First-principles data

| Formula | Symmetry | System | Theory | Remark | Result |
|---|---|---|---|---|---|
| pretulite (ScPO4) | - | (001)-plane biaxial strain: +1%, cell clamped out of plane | DFT-LDA | - | E_strained − E_unstrained 2.420 meV/atom; direction-averaged in-plane stress σ_ip (positive for tension) 3.697 GPa |
| Ga2PAs | Pmn21, orthorhombic | -1% biaxial strain parallel to (001) | PET-OMat-S (machine-learned potential) | - | E_strained − E_unstrained 1.611 meV/atom; direction-averaged in-plane stress σ_ip (positive for tension) -1.177 GPa |
| AlGa6P2As5 | Cm, monoclinic | ε_[100] = -0.5%, uniaxial | SevenNet-l3i5 (machine-learned potential) | - | E_strained − E_unstrained 0.119 meV/atom; σ_uniaxial (tensile > 0) -0.328 GPa |
| SnZr2Hf2S10 | P-3m1, trigonal | +1.5% biaxial strain parallel to (0001) | PET-OMAD-S+D3(BJ) (machine-learned potential) | - | E_strained − E_unstrained 4.488 meV/atom; direction-averaged in-plane stress σ_ip (positive for tension) 2.307 GPa |
| In6Sn | C2/m | +1.5% biaxial strain in the (001) plane | MACE-MPA-0 (machine-learned potential) | doubtful: it relaxed to a cell whose proportions differ from the given one's by over 8% | E_strained − E_unstrained 0.763 meV/atom; direction-averaged in-plane stress σ_ip (positive for tension) 0.361 GPa |
| Zn2PdTi | P4/mmm, tetragonal | -0.8% biaxial strain parallel to (100) | MACE-MPA-0 (machine-learned potential) | - | E_strained − E_unstrained 0.220 meV/atom; direction-averaged in-plane stress σ_ip (positive for tension) -0.273 GPa |
| NaH2As3O9 | P-1, triclinic | (001)-plane biaxial strain: +1%, cell clamped out of plane | DFT (PBEsol) | - | E_strained − E_unstrained 0.536 meV/atom; direction-averaged in-plane stress σ_ip (positive for tension) 1.132 GPa |
| cubic BaZrO3 | Pm-3m | +1% biaxial strain in the (110) plane | AM05 | - | E_strained − E_unstrained 2.697 meV/atom; direction-averaged in-plane stress σ_ip (positive for tension) 2.998 GPa |
| Pd3Pt2Mn5 | P2/m, monoclinic | +3.6% biaxial strain parallel to (010) | SevenNet-0 (machine-learned potential) | - | E_strained − E_unstrained 16.30 meV/atom; direction-averaged in-plane stress σ_ip (positive for tension) 5.262 GPa |
| GeSSe | - | nanosheet, uniaxial strain of -1.2% in the sheet plane, transverse to the shortest primitive vector | CHGNet 0.3.0 (machine-learned potential) | - | E_strained − E_unstrained 0.837 meV/atom; 2D uniaxial stress σ (positive in tension) -0.495 N/m |
| Co5Pd3 | C2/m | -1.5% uniaxial strain along [010] | MEAM (force field) | - | E_strained − E_unstrained 2.265 meV/atom; σ_uniaxial (tensile > 0) -3.880 GPa |
| In5PAs4 | Cm, monoclinic | (001)-plane biaxial strain: -4.5%, cell clamped out of plane | DFT (PBEsol) | - | E_strained − E_unstrained 51.82 meV/atom; direction-averaged in-plane stress σ_ip (positive for tension) -7.324 GPa |
| beta-Nb2N | - | -1.2% biaxial strain parallel to (0001) | PET-OMat-S (machine-learned potential) | - | E_strained − E_unstrained 3.683 meV/atom; direction-averaged in-plane stress σ_ip (positive for tension) -3.570 GPa |
| SnMgO2 | Imma | +1% biaxial strain in the (001) plane | rev-vdW-DF2 | - | E_strained − E_unstrained 1.783 meV/atom; direction-averaged in-plane stress σ_ip (positive for tension) 1.774 GPa |
| Y2Sc3N5 | C2/m | +3% biaxial strain in the (100) plane | r2SCAN meta-GGA | - | E_strained − E_unstrained 28.25 meV/atom; direction-averaged in-plane stress σ_ip (positive for tension) 11.42 GPa |
| La4N3F3 | P2/m, monoclinic | -1.5% biaxial strain parallel to (001) | DFT (PBE) | - | E_strained − E_unstrained 2.525 meV/atom; direction-averaged in-plane stress σ_ip (positive for tension) -1.515 GPa |
| InCuSSe | Pmm2, orthorhombic | ε_[100] = -2.25%, uniaxial | MACE-MPA-0 (machine-learned potential) | - | E_strained − E_unstrained 2.345 meV/atom; σ_uniaxial (tensile > 0) -1.425 GPa |
| Hg4SeTe2S | Aem2, orthorhombic | -0.75% biaxial strain parallel to (001) | DFT (PBEsol) | - | E_strained − E_unstrained 0.416 meV/atom; direction-averaged in-plane stress σ_ip (positive for tension) -0.286 GPa |
| Co2PBr | P-6m2, hexagonal | -0.5% biaxial strain parallel to (0001) | MACE-MPA-0 (machine-learned potential) | - | E_strained − E_unstrained 0.312 meV/atom; direction-averaged in-plane stress σ_ip (positive for tension) -0.650 GPa |
| TiBi2MgO6 | R-3, rhombohedral | (0001)-plane biaxial strain: +3%, cell clamped out of plane | DFT (PBEsol) | - | E_strained − E_unstrained 17.40 meV/atom; direction-averaged in-plane stress σ_ip (positive for tension) 7.492 GPa |
| In4P3As | Amm2, orthorhombic | under +4.5% shear between [100] and [001] | DFT (PBE) | - | E_strained − E_unstrained 6.621 meV/atom; τ 1.724 GPa |
| ZrSrO3 | Pnma, orthorhombic | ε_[010] = +1.5%, uniaxial | rigid-ion Morse (force field) | - | E_strained − E_unstrained 2.600 meV/atom; σ_uniaxial (tensile > 0) 3.895 GPa |
| BN | Fmm2, orthorhombic | -3.6% biaxial strain parallel to (010) | GFN1-xTB (tight binding) | - | E_strained − E_unstrained 90.01 meV/atom; direction-averaged in-plane stress σ_ip (positive for tension) -47.11 GPa |
| Ge3Si5 | Amm2, orthorhombic | +1.5% biaxial strain parallel to (001) | Tersoff (force field) | - | E_strained − E_unstrained 4.269 meV/atom; direction-averaged in-plane stress σ_ip (positive for tension) 2.155 GPa |